| formula | case | functional | remark | vertical electron detachment energy of the anion [eV] |
|---|---|---|---|---|
| gaseous HfCpBr | name: bromo(cyclopentadienyl)hafnium | ωB97M-V//ωB97X-D3(BJ) | not checked against measurements; spin-contaminated | 0.69 |
| gaseous c-Si6H12 | name: cyclohexasilane | ωB97M-V//ωB97X-D3(BJ) | not checked against measurements | 1.15 |